Simulation summary

LDA run on BP [P63/mmc, #194], nanosheet, 2-layer (remark: doubtful: the gap is so narrow that the bands may be inverted) finished: hole effective mass (harmonic mean over directions) = 0.087 m0
r2SCAN run on Ge4SSeTe2 [Pm] (remark: doubtful: the gap is so narrow that the bands may be inverted) finished: hole effective mass (harmonic mean over directions) = 0.197 m0
LDA (VWN) run on CdI2-type MgI2 finished: hole effective mass (harmonic mean over directions) = 0.682 m0
PBEsol run on Cs2AgInBr2Cl4 [I4/mmm] finished: hole effective mass (harmonic mean over directions) = 0.516 m0, G_VRH = 11.59 GPa, Hill Young's modulus EH = 30.86 GPa, maximum zone-centre phonon frequency ω_max of the modelled cell = 243.9 cm⁻¹, Poisson's ratio νH in the Hill approximation = 0.331, longitudinal acoustic velocity (polycrystalline average) = 3.214 km/s
LDA run on ordered Ga0.75In0.25N [Cm, #8] finished: hole effective mass (harmonic mean over directions) = 0.356 m0
PBEsol run on La2ScAlO6 (lanthanum scandium aluminum oxide) [R-3, #148] (remark: doubtful) finished: hole effective mass (harmonic mean over directions) = 0.999 m0
PBEsol run on Pb4S3O, sheet finished: hole effective mass (harmonic mean over directions) = 0.340 m0
rev-vdW-DF2 run on InAlO3 (indium aluminum oxide) [R3c, #161] (remark: doubtful) finished: hole effective mass (harmonic mean over directions) = 2.869 m0
PBEsol run on Mg3STe2 [C2/m, #12] finished: hole effective mass (harmonic mean over directions) = 0.306 m0
rev-vdW-DF2 run on InS (indium sulfide) [P63/mmc, #194], nanosheet, 2-layer finished: hole effective mass (harmonic mean over directions) = 3.302 m0
PBE run on SnSiO4 [F222] (remark: doubtful) finished: hole effective mass (harmonic mean over directions) = 2.795 m0
vdW-DF2 run on ε-InSe [P-6m2], sheet, 1 layer finished: hole effective mass (harmonic mean over directions) = 4.037 m0
r2SCAN run on Mg3SiGe2N3P3 [P31m, #157] finished: hole effective mass (harmonic mean over directions) = 0.375 m0
r2SCAN+rVV10 run on B2GaAl2P5 [R3m, #160] finished: hole effective mass (harmonic mean over directions) = 0.324 m0
PBEsol run on ordered CuIn0.5Al0.5O2 [P-3m1, #164] (remark: doubtful) finished: hole effective mass (harmonic mean over directions) = 3.166 m0, elastic constant C12 = 85.74 GPa, elastic constant C13 = 111.4 GPa, Poisson's ratio νH in the Hill approximation = 0.357, longitudinal acoustic velocity (polycrystalline average) = 6.055 km/s
PBE run on TiSiC2 [P63mc, #186] finished: hole effective mass (harmonic mean over directions) = 0.622 m0, G_VRH = 77.58 GPa, Hill Young's modulus EH = 203.2 GPa, elastic constant C11 = 331.1 GPa, elastic constant C12 = 111.9 GPa
vdW-DF2 run on ordered SnSe1.25S0.75 [Cm, #8] finished: hole effective mass (harmonic mean over directions) = 0.720 m0
BLYP run on Ti2HfSiO8 [Pm, #6] finished: hole effective mass (harmonic mean over directions) = 1.936 m0
r2SCAN run on 2H-WSSe, nanosheet, 2-layer finished: hole effective mass (harmonic mean over directions) = 1.175 m0
PBEsol run on ordered Sc0.5In0.5N [C2/m, #12] (remark: doubtful) finished: hole effective mass (harmonic mean over directions) = 0.633 m0
rev-vdW-DF2 run on ordered SnS0.5Se1.5 [Pc, #7] finished: hole effective mass (harmonic mean over directions) = 1.060 m0
PBEsol run on BiSbSTe2 [Cm, #8] (remark: doubtful: the gap is so narrow that the bands may be inverted) finished: hole effective mass (harmonic mean over directions) = 0.193 m0
LDA run on SnO2 (tin oxide) [P63mc, #186], nanosheet, 5-layer finished: hole effective mass (harmonic mean over directions) = 4.431 m0
PBE run on MgZnSi2P4 [P21] finished: hole effective mass (harmonic mean over directions) = 0.393 m0
PBEsol run on AgKCsSbCl6 [F-43m, #216] finished: hole effective mass (harmonic mean over directions) = 0.358 m0, maximum zone-centre phonon frequency ω_max of the modelled cell = 274.3 cm⁻¹
PBEsol run on ordered Ga0.8Al0.2P0.2As0.8 [I-4m2, #119] finished: hole effective mass (harmonic mean over directions) = 0.134 m0, G_VRH = 44.08 GPa, Hill Young's modulus EH = 110.1 GPa, elastic constant C11 = 140.3 GPa, elastic constant C12 = 26.27 GPa
r2SCAN run on Mg4AsBr3Cl2 [P-62m, #189] (remark: doubtful) finished: hole effective mass (harmonic mean over directions) = 3.022 m0
r2SCAN+rVV10 run on ordered Sn0.5Ge0.5Se0.5Te0.5 [Pm, #6], nanosheet, 1 monolayer finished: hole effective mass (harmonic mean over directions) = 0.144 m0
r2SCAN+D3(BJ) run on WCu2P2Cl2 [Fmm2, #42] finished: hole effective mass (harmonic mean over directions) = 0.796 m0
PBE+D3(BJ) run on tetradymite-type Bi2Te2Se [R-3m], sheet, 1 layer finished: hole effective mass (harmonic mean over directions) = 0.337 m0
PBEsol run on cubic CdTe [F-43m, #216] finished: hole effective mass (harmonic mean over directions) = 0.140 m0; vs observed: hole mass = 0.66 m_e (zincblende, 77 K)
r2SCAN+D3(BJ)-ATM run on Sn3Se2S4 [P-1, #2], nanosheet, 2-layer (remark: doubtful) finished: hole effective mass (harmonic mean over directions) = 0.466 m0